Computed values

crystal	space group	case	functional	result
PbFCl-type NdSF	-	-	r2SCAN	mean surface energy of the equilibrium morphology 0.76 J m⁻²; percentage area of the main crystallographic form in the equilibrium habit 43 %; flatness of the Wulff construction 1.3; Wulff shape elongation 1; sphericity of the Wulff shape 0.91; ΔEf (5 nm particle) -3.251 eV per atom
Zr3Tl2C2	R-3m, #166	-	r2SCAN	mean surface energy of the equilibrium morphology 0.97 J m⁻²; percentage area of the main crystallographic form in the equilibrium habit 46 %; flatness of the Wulff construction 2.07; Wulff shape elongation 1; sphericity of the Wulff shape 0.79; ΔEf (5 nm particle) -0.509 eV per atom
EuCu2Te2	P-3m1, #164	face: (0 0 1)	r²SCAN+rVV10	mean surface energy of the equilibrium morphology 0.34 J m⁻²; percentage area of the main crystallographic form in the equilibrium habit 74 %; flatness of the Wulff construction 1.29; Wulff shape elongation 1; sphericity of the Wulff shape 0.84; ΔEf (5 nm particle) -0.678 eV per atom
La2Os2I	P-6m2	face: (0 0 1)	r2SCAN	mean surface energy of the equilibrium morphology 0.66 J m⁻²; percentage area of the main crystallographic form in the equilibrium habit 43 %; flatness of the Wulff construction 2.6; Wulff shape elongation 1; sphericity of the Wulff shape 0.81; area fraction of {0001} facets in the Wulff shape 43 %
B2 LuMg	Pm-3m, #221	face: (1 0 0)	r2SCAN	mean surface energy of the equilibrium morphology 1.14 J m⁻²; flatness of the Wulff construction 1; Wulff shape elongation 1; sphericity of the Wulff shape 0.96; ΔEf (5 nm particle) 0.183 eV per atom
LuSF	R-3m	-	r2SCAN	mean surface energy of the equilibrium morphology 0.70 J m⁻²; percentage area of the main crystallographic form in the equilibrium habit 72 %; flatness of the Wulff construction 1; Wulff shape elongation 1.36; sphericity of the Wulff shape 0.87; ΔEf (5 nm particle) -3.117 eV per atom
TiBH	R-3m, #166	-	r2SCAN	mean surface energy of the equilibrium morphology 1.85 J m⁻²; percentage area of the main crystallographic form in the equilibrium habit 47 %; flatness of the Wulff construction 2.23; Wulff shape elongation 1; sphericity of the Wulff shape 0.81; ΔEf (5 nm particle) -0.684 eV per atom
BaY2NiO5	Immm, #71	-	r2SCAN	mean surface energy of the equilibrium morphology 1.16 J m⁻²; flatness of the Wulff construction 1.01; sphericity of the Wulff shape 0.93; ΔEf (5 nm particle) -2.929 eV per atom
TlLaTe4	P4/nbm, #125	face: (0 0 1)	r²SCAN+rVV10	mean surface energy of the equilibrium morphology 0.41 J m⁻²; percentage area of the main crystallographic form in the equilibrium habit 36 %; flatness of the Wulff construction 1.71; Wulff shape elongation 1; sphericity of the Wulff shape 0.89; ΔEf (5 nm particle) -0.784 eV per atom
Gd3O4I	I-4m2	-	r2SCAN	mean surface energy of the equilibrium morphology 0.51 J m⁻²; percentage area of the main crystallographic form in the equilibrium habit 52 %; flatness of the Wulff construction 2.59; Wulff shape elongation 1; sphericity of the Wulff shape 0.79; ΔEf (5 nm particle) -3.246 eV per atom
ZrSiSe (zirconium silicon selenide)	P4/nmm, #129	-	r2SCAN	mean surface energy of the equilibrium morphology 0.38 J m⁻²; percentage area of the main crystallographic form in the equilibrium habit 81 %; flatness of the Wulff construction 8.76; Wulff shape elongation 1; sphericity of the Wulff shape 0.48
Li2PtF6 (lithium hexafluoroplatinate(IV))	P312, #149	-	r2SCAN	mean surface energy of the equilibrium morphology 0.35 J m⁻²; percentage area of the main crystallographic form in the equilibrium habit 51 %; flatness of the Wulff construction 1.09; Wulff shape elongation 1; sphericity of the Wulff shape 0.92; ΔEf (5 nm particle) -2.295 eV per atom